pristine (001) facet of C54-type TiSi₂, surface Ti atom (bonded to 8 Si, and to Cl and Mo of the adsorbate; level with the adsorbate-free surface's top heavy atom; one of 2 alike) beside reacted MoCl5 (split into Cl3Mo (on Si and Ti) and 2 × Cl (on Ti)), 0.64 nm⁻² coverage | r2SCAN on r2SCAN+rVV10 geometries (remark: the thin slab distorts; the surface is metastable, as it has a lower form; may be in another magnetic state; other products may be lower) | ground-state QTAIM charge of Ti 1.36 e | Ti local magnetic moment (spin part, ground state) -0.07 Bohr magnetons